Computed values

GGA-PBEsol gives LaLuCu2O6 (space group R32) an energy of formation of -2.1 eV per atom.
optPBE-vdW gives Zr6MnZn5 (space group Immm) (remark: doubtful: it includes the strain energy of another functional's geometry) an energy of formation of -0.3 eV per atom.
OFR2 predicts that ordered Zr0.5Ti0.5TeSe (space group P2/m) (remark: doubtful: it includes the strain energy of another functional's geometry) has an energy of formation of -1.1 eV per atom.
LDA predicts that VAlO3 (space group P21/m) (remark: not the ground state; doubtful: it includes the strain energy of another functional's geometry) has an energy of formation of -2.8 eV per atom.
r²SCAN predicts that SmSF (space group P4/nmm) has an energy of formation of -3.1 eV per atom.
PET-MAD-S 1.6 (machine-learned potential) predicts that Na3Pb2Cl8 (space group P-1) has an energy of formation of -1.6 eV per atom.
rev-vdW-DF2 predicts that Hf2PtS6 (space group C2/m) has an energy of formation of -1.3 eV per atom.
SevenNet-l3i5 (machine-learned potential) gives Hf2TaMoSi2 (space group Pmc21) an energy of formation of -0.7 eV per atom.
HSE predicts that ordered Mg0.25Zn0.75WO4 (space group C2) has an energy of formation of -2.1 eV per atom.
GGA-PBEsol gives Al6PAs5 (space group R3) an energy of formation of -0.5 eV per atom.
BLYP predicts that Ti5WZn2 (space group I4/mmm) (remark: doubtful: it includes the strain energy of another functional's geometry) has an energy of formation of -0.1 eV per atom.
MACE-MPA-0 (machine-learned potential) predicts that SrHfPd2 (space group P4/mmm) has an energy of formation of -0.6 eV per atom.
rVV10 predicts that TaSiTe (space group P4/nmm) has an energy of formation of -0.3 eV per atom.
LDA predicts that La3Mo2WN6 (space group C2/m) (remark: doubtful: it includes the strain energy of another functional's geometry) has an energy of formation of -1.4 eV per atom.
PET-OMat-S (machine-learned potential) gives Hf2TaSSe5 (space group Cm) (remark: doubtful: it includes the strain energy of another functional's geometry) an energy of formation of -1.2 eV per atom.
vdW-DF2 predicts that a two-dimensional (2D) nanosheet of NbS2 (niobium disulphide) (space group R3m) (layer count 1) has an energy of formation of -1.1 eV per atom.